Simulation summary

crystal & space group & theory & result \\
\hline
VNi2S4 & Imma & r²SCAN & magnetisation μ_0M 0.12 T; electron spin polarisation at ε_F 61 % \\
CdRb3F6 & P21/c & r²SCAN & magnetisation μ_0M 0.058 T; electron spin polarisation at ε_F -100 % \\
WNb3Se2S6 & Imm2 & r²SCAN+rVV10 & magnetisation μ_0M 0.092 T; electron spin polarisation at ε_F -18 % \\
IrNiMgSc & F-43m & r²SCAN & magnetisation μ_0M 0.032 T; electron spin polarisation at ε_F 21 % \\
Rb2CeAcS4 & P2/m & r²SCAN+rVV10 & magnetisation μ_0M 0.047 T \\
Rb2PuP2O8 & P-3 & r²SCAN+U & magnetisation μ_0M 0.20 T \\
AgPdTeO6 & P-31c & r²SCAN & magnetisation μ_0M 0.11 T; electron spin polarisation at ε_F -97 % \\
CdCu3K4F12 & Im-3m & r²SCAN & magnetisation μ_0M 0.13 T; electron spin polarisation at ε_F -100 % \\